Computed values

At the DD-r2SCANH level, orthorhombic Li₂B₂S₅ (Cmcm) shows a DD-r²SCANH direct–fundamental gap difference E_g,dir − E_g of 0.08 eV.
At the r2SCAN+rVV10 level, K2PdBr3F (Amm2) shows a heat of formation of -1.58 eV atom⁻¹.
At the r2SCAN+rVV10 level, trigonal Cs₃V₂Cl₉ (P3̄m1) shows a V/N of 27.4 Å³ per atom.
According to PBEsol+DMFT at 600 K, Li2CoSiO4 (I-42m) (double counting: following, kelvin: 600) has a site-averaged persistent magnetic moment μ_Co in DMFT of 2.9 μB.
According to r2SCAN+rVV10, trigonal SrZn₂N₂ (P3̄m1) has a modulus of elasticity in shear of 86 GPa and an E-modulus of 209 GPa.
According to HSE06, on the structure from HSE06, of the electrons alone, trigonal CaBe₂N₂ (P3̄m1) has a HSE06 refractive index of 2.223 and a HSE06 birefringence of 0.091.
According to a study of an altermagnet's splitting in HSE06 (with r2SCAN+rVV10's k-mesh correction), monoclinic CuNi(OH)₂F₂ (P2₁) (remark: from a coarse k-mesh) has an average altermagnetic spin splitting (HSE06) of 0.039 eV.
According to r2SCAN, tetragonal Li₉Nd₃Cu₄ (P4/mmm) (remark: 4f levels left out) has a theoretical band gap of 0.00 eV.
At the r2SCAN level, orthorhombic Ni₂MnO₄ (Imma) shows a magnetic moment of 0.43 μB per atom.
According to r2SCAN, Li6BN3 (Pmmm) has a heat of formation of -0.72 eV atom⁻¹.
According to r2SCAN, orthorhombic YNiIr (Imma) has a V/N of 16.4 Å³ per atom.
According to r2SCAN, triclinic Li₇Cr₂Mn₄P₆ (P1) has a magnetic moment of 0.00 μB per atom.